DFT results

We ran r²SCAN on Sc2MgPt3 (P4/mmm) and found that its ε_2^inter(3 eV) is 4.9 and its ε_2^inter(5 eV) is 13. When Hf4CN2 (C2/m) is calculated with r²SCAN, the ε_2^inter(3 eV) is 11 and the ε_2^inter(5 eV) is 7.4. We ran r2SCAN+rVV10 on 1T-RhTe2 (P-3m1) and found that its ε_2^inter(0.5 eV) is 29, its ε_2^inter(0.75 eV) is 24, its ε_2^inter(1 eV) is 21, its ε_2^inter(1.25 eV) is 19, its ε_2^inter(1.5 eV) is 17 and its ε_2^inter(2 eV) is 20. We ran r²SCAN on HfNb (P2_1/m) and found that its ε_2^inter(0.5 eV) is 122, its ε_2^inter(0.75 eV) is 74, its ε_2^inter(1 eV) is 52, its ε_2^inter(1.25 eV) is 36, its ε_2^inter(1.5 eV) is 26 and its ε_2^inter(2 eV) is 15. When ScCuAuZn (F-43m) is calculated with r²SCAN, the ε_2^inter(3 eV) is 7.2 and the ε_2^inter(5 eV) is 8.4. We ran r²SCAN on CaPdAg4 (F-43m) and found that its ε_2^inter(0.5 eV) is 3.6, its ε_2^inter(0.75 eV) is 59, its ε_2^inter(1 eV) is 75, its ε_2^inter(1.25 eV) is 24, its ε_2^inter(1.5 eV) is 13 and its ε_2^inter(2 eV) is 9.2. When Sr2Pt3Ga5 (Ibam) is calculated with r²SCAN, the ε_2^inter(0.5 eV) is 82, the ε_2^inter(0.75 eV) is 49, the ε_2^inter(1 eV) is 36, the ε_2^inter(1.25 eV) is 29, the ε_2^inter(1.5 eV) is 24 and the ε_2^inter(2 eV) is 15. We ran r2SCAN+rVV10 on Ta2TeS3 (Imm2) and found that its ε_2^inter(0.5 eV) is 9.8, its ε_2^inter(0.75 eV) is 11, its ε_2^inter(1 eV) is 10, its ε_2^inter(1.25 eV) is 5.2, its ε_2^inter(1.5 eV) is 3.2 and its ε_2^inter(2 eV) is 1.9.